HfO2(001) (monoclinic, clean surface), surface Hf atom (bonded to 6 O, and to Cl of the adsorbate; 1.2 Å below the adsorbate-free surface's top heavy atom) beside intact adsorbed TaCl5, coverage = 0.95/nm2; r²SCAN ΔSCF on r²SCAN+rVV10 geometries (remark: its lab check passed, but had no case like this; the surface is metastable, as it has a lower form; at best metastable, as a reacted form is lower; less sure for a transition metal in a compound); ΔEB(Hf 4f7/2) relative to the substrate line 0.32 eV; initial-state component of the Hf 4f7/2 binding energy shift with respect to the substrate line 0.27 eV; relaxation contribution to the Hf 4f7/2 chemical shift with respect to the substrate peak 0.05 eV
the reaction AlCl2I* → AlClI* + Cl* on Al/Cu-terminated θ-CuAl2(101); r²SCAN+rVV10//rev-vdW-DF2 (remark: the same calculation in rev-vdW-DF2 missed its lab check); activation energy from the adsorbed reactant 0.08 eV; ETS − E(gas-phase reactant) -1.83 eV
the reaction Si2H6* → 2 SiH3* on Ni/Si-terminated NiSi(111) precovered with 6.9 Cl per nm², 1.16 nm² cell; rev-vdW-DF2 (remark: not checked against measurements); ΔE_rxn (species adsorbed separately) -0.57 eV
(0001) face of beta-Si3N4 bearing 6.0 fluorine atoms and 6.0 NH per square nanometer, etch step (*N)2SiF2 + Cl(g) → (*N)SiClF2 + *N• (Cl• breaking the Si-N back bond, from the Si side; once the site has reacted with 1 HF; the site also has a dative bond to *NH2), A = 1.50 nm² per surface cell; r²SCAN+rVV10 (remark: this method missed its lab check on barriers; any barrier to the etchant's arrival is left out; semilocal DFT tends to lower or remove radicals' barriers; the gas has taken charge in one state, which semilocal DFT tends to put too low; the saddle covers only a later part of the step; the saddle may be that of another motion); reaction barrier with respect to the adsorbed reactant 0.30 eV; overall barrier (largest rise from any state to a later one) 0.30 eV
amorphous Al2O3 on amorphous InGaZnO4, Al atom (bonded to 4 O at 1.73 to 1.79 Å; 2.3 Å from the defect's centre; 3.4 Å into the amorphous Al2O3 from the interface) at an O vacancy with added H (charge +3; 3.4 Å into the amorphous Al2O3 from the interface) in a stack; DFT-HSE06 (remark: one small model of the interface; includes a wider rearrangement of the stack; atoms move off their sites; the passivant doesn't stay bonded at the defect); ground-state IAO charge of Al 1.34 e
clean (100)-oriented aluminum surface, one impact of a neutral 25 eV Ar atom, 0° off normal, aimed 0.1 Å from the uppermost Al, initial line of flight 0.10 Å from top Al and 1.90 Å from Al at depth 2.1 Å, T_sub = 0 K, depth w.r.t. the uppermost host atom (+ below, − above); r²SCAN molecular dynamics (remark: one trajectory, not a mean); potential energy gain after 311.4 fs 5.35 eV
amorphous oxide of In and Ga in the atomic ratio 1:2, O atom (bonded to 3 Ga; 3.52 Å from the defect) at an O vacancy holding two H (charge +2; as one H on metal and a hydroxyl; the missing O was bonded to 3 Ga; nearest metals Ga at 2.0 Å, Ga at 2.1 Å, Ga at 2.3 Å, Ga at 2.8 Å and Ga at 3.1 Å); DFT-r2SCAN (remark: not checked against measurements; a learned potential made the glass; without the cell's charged background, about 0.2 eV higher per unit of positive charge; with the core hole its sign may differ); initial-state O 1s core-level binding energy shift relative to the O average in the defect-free film 0.06 eV; initial-state contribution to the O 1s binding energy shift, referenced to the same atom with no defect present 0.11 eV
SiF3 on Si-terminated Mo3Si(110) with 14.8 F atoms per nm² preadsorbed, lateral cell area: 1.35 nm²; rev-vdW-DF2 (remark: this method missed its lab check on clean surfaces; the surface itself rearranges; the layer rearranges into a higher form than its reference, and a lower one may exist; the layer has a lower arrangement that the search missed; may include a further rebuilding of the surface); formation energy relative to HF(g), SiH4(g) and H2(g) -3.65 eV; adsorption energy penalty vs. the clean surface (positive = weaker binding) 0.95 eV
aqueous oxidation of the Si-Si bond of Si(NH2)3-SiH3 (a cluster model of silicon-rich nitride) by H2O2, 3 more waters included explicitly, 1 mol dm⁻³ etchant, oxidation proceeds stepwise; LC-ωPBE-D3(BJ)/SMD//B3LYP-D4 (remark: this method missed its lab check); ΔG‡(25 °C, largest rise from reactants or any earlier minimum) 63.0 kJ mol⁻¹; log10 of the reaction rate per bond in 1/s from the Eyring equation at 25 °C with 1 M etchant 1.8
gaseous WCl5(NHtBu), name: (tert-butylamido)pentachlorotungsten; binary-encounter-Bethe (BEB) theory on G0W0 levels//ωB97X-D3(BJ) (remark: not checked against measurements); electron-impact TICS at 100 eV 34.9 Å²; electron-impact TICS at 200 eV 27.2 Å²; electron-impact TICS at 500 eV 15.7 Å²; electron-impact TICS at 1000 eV 9.44 Å²
elementary step BH3* → BH2* + H* on Cl-covered Ru(0001) with 6.9 preadsorbed Cl atoms per nm², lateral cell area: 1.02 nm²; harmonic transition-state theory on RPBE//rev-vdW-DF2 (remark: the saddle has no imaginary mode on a rigid slab; the saddle is mainly another motion than the bond's breaking); log10 of the forward rate coefficient in s⁻¹ at 200 °C 11.6; log10 of the forward rate coefficient in s⁻¹ at 300 °C 11.9; log10 of the forward rate coefficient in s⁻¹ at 400 °C 12.0; base-10 logarithm of the per-site reverse rate constant in s⁻¹ at 300 °C and unit coverages 9.3
alpha-cristobalite SiO2 (101) surface carrying 4.9 × 10¹⁴ single silanols/cm², band of the rock of CH3 bonded to N (the 2nd highest in wavenumber of 3 such; 2 modes per cell) at the reacting site after the step O-Mo(NMe2)3* → O-MoH(NMe2)2* + MeN=CH2 (earlier: Mo(NMe2)4 binds at O-H and loses NMe2 as HNMe2), A_cell = 1.6 nm²; r²SCAN+rVV10 (remark: such values missed their lab check in r2SCAN+rVV10; the product may have lower forms); lowest harmonic normal-mode frequency within the band 1123 cm⁻¹; max. harmonic freq. in the band 1135 cm⁻¹
gaseous GeCl2(OEt), name: dichloro(ethoxo)germanium; G0W0@ωB97X-D3(BJ)//ωB97X-D3(BJ) (remark: not checked against measurements); IE of occupied level 13, numbered from the top with degenerate levels merged 14.1 eV; IE of occupied level 14, numbered from the top with degenerate levels merged 14.1 eV; IE of occupied level 15, numbered from the top with degenerate levels merged 15.0 eV; IE of occupied level 16, numbered from the top with degenerate levels merged 16.0 eV; IE of occupied level 17, numbered from the top with degenerate levels merged 16.6 eV; IE of occupied level 18, numbered from the top with degenerate levels merged 17.7 eV
beta-Ga2O3 (C2/m, No. 12), C_O-V_O, at O sites with 4 Ga neighbors (average 2.01 Å) and 3 Ga neighbors (average 1.87 Å), spin moment 0 μB in the +2 charge state and 1 μB in the +1 charge state, with the +1 charge state in a metastable structure; HISS (remark: one charge is never the lowest (negative U); from an extrapolated curve; such values missed their lab check); Franck–Condon energy EFC in final charge state +1, from the ground-state geometry of initial charge state +2 1.77 eV
atomic N adsorbed on hydroxylated α-Al2O3(1-102), with 4.1 terminal OH and 4.1 bridging OH per nm², coverage 0.82 per nm²; r²SCAN+rVV10 (remark: at best metastable, as a reacted form is lower in r2SCAN+rVV10; a bond of the surface opens); adsorbate net charge from Bader analysis -0.55 e; adsorption-induced change in vacuum level, ΔE_vac -0.06 eV; absolute Hirshfeld spin moment of the adsorbate 0.74 Bohr magnetons
reaction Al(CH3CH(CH2)CH3)2(acac)* → Al(CH3CH(CH2)CH3)2* + acac* on Al/Cu-terminated η2-CuAl(001) (axes b < c < a), acac: acetylacetonate; harmonic transition-state theory on rev-vdW-DF2 (remark: this method missed its lab check on barriers; only an estimate, as no saddle converged); log10 of the forward rate coefficient in s⁻¹ at 200 °C -2.1; log10 of the forward rate coefficient in s⁻¹ at 300 °C 0.7; log10 of the forward rate coefficient in s⁻¹ at 400 °C 2.7; base-10 logarithm of the per-site reverse rate constant in s⁻¹ at 300 °C and unit coverages 5.5; log10 of the probability of reaction per surface impingement from the gas at 300 °C 0.0